{"compound": "orthorhombic Lu2CoO4", "space_group": "Pnma", "method": "r2SCAN", "highest spin moment of any atom [Bohr magnetons]": 2.580}
{"compound": "Pt3Ni5Si4", "space_group": "P3m1", "method": "PET-OMat-S (machine-learned potential)", "ΔH_f [eV/atom]": -0.5}